Within LAK on r2SCAN geometries, a Ga atom (bonded to 4 O; 3.00 Å from the defect) at an O vacancy (charge 0; the missing O was bonded to 1 Ga and 2 Zn; nearest metals Ga at 1.4 Å, Zn at 1.8 Å, Zn at 1.9 Å, Ga at 2.9 Å and Ga at 3.0 Å) in non-crystalline InGaZnO<sub>4</sub> formed by cooling at 3 kelvin per picosecond (remark: such values missed their lab check; a learned potential made the glass) is found to have a ⁷¹Ga C_Q of 20.4 MHz.